Computed values

Q: What does PET-OMAD-S (machine-learned potential) give for YScAlN$_{3}$ (P3m1) (-2.4% uniaxial strain along [1-100])?
A: The energy relative to the unstrained cell is 6.279 meV/atom and the uniaxial stress, positive in tension is -7.870 GPa.

Q: What does MEAM (force field) give for SiC$_{3}$ (R3m) (+1.5% biaxial strain in the (0001) plane)?
A: The energy relative to the unstrained cell is 6.323 meV/atom and the mean in-plane stress, positive in tension is 9.020 GPa.

Task: estimate the DFT (PBEsol) result for BaLa$_{2}$ZrO$_{6}$ (P2$_{1}$/c) (-3% uniaxial strain along [010]).
Answer: energy relative to the unstrained cell 2.362 meV/atom and uniaxial stress, positive in tension -1.366 GPa

Q: What does PW91 give for half-Heusler yttrium platinum bismuthide (+1.6% uniaxial strain along [001])?
A: The energy relative to the unstrained cell is 1.999 meV/atom and the uniaxial stress, positive in tension is 1.586 GPa.

Q: What does PET-OMAD-S (machine-learned potential) give for GeSi9 (R3m) (-0.75% biaxial strain in the (0001) plane)?
A: The energy relative to the unstrained cell is 1.355 meV/atom and the mean in-plane stress, positive in tension is -1.445 GPa.

Task: estimate the MEAM (force field) result for PtNi3 (Pmmm) (+2.4% uniaxial strain along [010], other dimensions held).
Answer: energy relative to the unstrained cell 5.227 meV/atom and uniaxial stress, positive in tension 5.710 GPa

Q: What does PET-MAD-S 1.6 (machine-learned potential) give for Al$_{2}$NP (P3m1) (-2% biaxial strain in the (0001) plane)?
A: The energy relative to the unstrained cell is 8.958 meV/atom and the mean in-plane stress, positive in tension is -4.931 GPa.

Q: What does SevenNet-0 (machine-learned potential) give for Hf2TiVO8 (Cm) (-1% biaxial strain in the (100) plane)?
A: The energy relative to the unstrained cell is 1.822 meV/atom and the mean in-plane stress, positive in tension is -2.191 GPa.

Task: estimate the PBE+D3(BJ) result for CsSnBr$_{2}$I (Amm2) (+1% uniaxial strain along [001]).
Answer: energy relative to the unstrained cell 0.324 meV/atom and uniaxial stress, positive in tension 0.238 GPa

Task: estimate the SevenNet-l3i5+D3(BJ) (machine-learned potential) result for Al$_{2}$PSb (R3m) (+2.4% shear strain between [1-100] and [11-20]).
Answer: energy relative to the unstrained cell 1.294 meV/atom and shear stress 0.710 GPa

Task: estimate the DFT-LDA result for BaCaTi$_{2}$O$_{6}$ (P4/mmm) (+1.2% biaxial strain in the (110) plane).
Answer: energy relative to the unstrained cell 3.932 meV/atom and mean in-plane stress, positive in tension 4.568 GPa

Task: estimate the SevenNet-l3i5 (machine-learned potential) result for ZrTi$_{6}$N$_{7}$ (C2/m) (+1.5% biaxial strain in the (001) plane).
Answer: energy relative to the unstrained cell 6.872 meV/atom and mean in-plane stress, positive in tension 7.266 GPa

Task: estimate the DFT (PBE) result for Sr$_{2}$TiSnO$_{6}$ (I4/m) (+3% uniaxial strain along [001]).
Answer: energy relative to the unstrained cell 7.173 meV/atom and uniaxial stress, positive in tension 5.840 GPa

Q: What does PET-MAD-S 1.6 (machine-learned potential) give for LaGaO$_{3}$ (lanthanum gallate) (Imma) (-2.4% biaxial strain in the (010) plane)?
A: The energy relative to the unstrained cell is 14.04 meV/atom and the mean in-plane stress, positive in tension is -8.193 GPa.

Q: What does PET-OMat-S+D3(BJ) (machine-learned potential) give for TiGeO4 (Cmmm) (+0.8% biaxial strain in the (001) plane)?
A: The energy relative to the unstrained cell is 1.433 meV/atom and the mean in-plane stress, positive in tension is 2.793 GPa.

Q: What does PET-OMAD-S (machine-learned potential) give for Nb$_{2}$AsP (Cm) (+1.6% uniaxial strain along [100])?
A: The energy relative to the unstrained cell is 2.094 meV/atom and the uniaxial stress, positive in tension is 2.497 GPa.

Q: What does CHGNet 0.3.0+D3(BJ) (machine-learned potential) give for AlBNP (P$\bar{6}$m2) (+2% uniaxial strain along [11-20])?
A: The energy relative to the unstrained cell is 0.270 meV/atom and the uniaxial stress, positive in tension is 2.920 GPa.

Task: estimate the PBE+D3(BJ) result for NbWMo$_{2}$S$_{8}$ (P3m1) (+0.75% uniaxial strain along [1-100]).
Answer: energy relative to the unstrained cell 0.561 meV/atom and uniaxial stress, positive in tension 1.509 GPa

Task: estimate the PET-MAD-S 1.6 (machine-learned potential) result for SrAl4 (I4/mmm) (-1.5% uniaxial strain along [001]).
Answer: energy relative to the unstrained cell 1.382 meV/atom and uniaxial stress, positive in tension -1.300 GPa

Task: estimate the SevenNet-0 (machine-learned potential) result for PrNi2B2C (I4/mmm) (+2.4% biaxial strain in the (110) plane, other dimensions held).
Answer: energy relative to the unstrained cell 15.91 meV/atom and mean in-plane stress, positive in tension 8.765 GPa

Q: What does SevenNet-l3i5 (machine-learned potential) give for Nb$_{5}$MoC$_{3}$N$_{3}$ (P3m1) (+1.5% biaxial strain in the (0001) plane, other dimensions held)?
A: The energy relative to the unstrained cell is 9.672 meV/atom and the mean in-plane stress, positive in tension is 9.149 GPa.

Q: What does PBE+D3 give for Li2SnN2 (P-3m1) (+1.5% uniaxial strain along [0001])?
A: The energy relative to the unstrained cell is 1.248 meV/atom and the uniaxial stress, positive in tension is 2.567 GPa.

Q: What does DFT (PBE) give for CdZnSSe (P3m1) (+2% biaxial strain in the (0001) plane, other dimensions held)?
A: The energy relative to the unstrained cell is 6.375 meV/atom and the mean in-plane stress, positive in tension is 2.136 GPa.

Task: estimate the DFT-LDA result for In2PAs (Cm) (+1.6% biaxial strain in the (001) plane).
Answer: energy relative to the unstrained cell 5.313 meV/atom and mean in-plane stress, positive in tension 2.007 GPa